Computed values

crystal & symmetry & system & theory & remark & result \\
\hline
RhGa15Ge4Sb8Te4 & Cm & (20-1) surface & r2SCAN+rVV10 & - & surface energy 0.7 J/m^2 \\
Ga4PbSb2Te & I-42m & - & the study of doping limits (r2SCAN+rVV10, against HSE06's band edges) & - & E_CBM − E_pin for n-type doping 0.217 eV; p-type Fermi-level pinning energy above the valence-band maximum 0.43 eV \\
CuIn3P2Te2 & P-4m2 & - & r2SCAN with spin-orbit coupling & - & spin splitting at the top of the valence band with the r2SCAN meta-GGA 0.000 meV; linear spin-splitting coefficient at the valence band maximum (r2SCAN) 0.20 eV Å; Rashba contribution to the spin texture at the valence band edge (r2SCAN) 0.00 %; spin splitting at the bottom of the conduction band with the r2SCAN meta-GGA 0.000 meV; r2SCAN k-linear spin-splitting coefficient at the CBM 0.05 eV Å \\
Zr10Sb7 & Pmma & spin polarisation off & r²SCAN & - & calculated density 7.68 g cm⁻³; cohesive energy 5.15 eV per atom; total density of states (TDOS) at EF 0.677 per eV per atom \\
W3B2 & P4/mbm & (201) surface plane & r²SCAN & on (201), next to W & r2SCAN E_act for H2O_ads dissociation 0.60 eV; final-state energy for H2O dissociation onto adjacent sites (r2SCAN) -1.52 eV; r²SCAN transition state energy for dissociative chemisorption of H2O -0.246 eV \\
Tb32GaPo31 & Pm-3m & - & r2SCAN+rVV10 & - & E_f -1.2 eV per atom \\
MgIrSb & F-43m & - & r²SCAN & - & net spin moment 0.0 Bohr magnetons per atom \\
Ag16Be7CrGe8S32 & I-4 & - & r2SCANh & - & calculated density 4.48 g cm⁻³; energy above the convex hull of competing phases 17 meV/atom \\
C6O2F4 & P21/c & - & r2SCAN+rVV10 & - & calculated bandgap energy 1.8 eV \\
ZrBr & R-3m & - & r2SCAN+D4 & - & calculated density 5.57 g cm⁻³; energy above the convex hull of competing phases -47 meV/atom; total density of states (TDOS) at EF 0.15 per eV per atom \\
GdFeB4 & Pbam & (211) surface plane & RPBE & - & E_ads(H) from RPBE -1.21 eV \\
Ca2Au4Zn3 & Cmce & - & r²SCAN & - & calculated density 10.16 g cm⁻³; energy above the convex hull of competing phases 6 meV/atom; cohesive energy 3.04 eV per atom; total density of states (TDOS) at EF 0.31 per eV per atom \\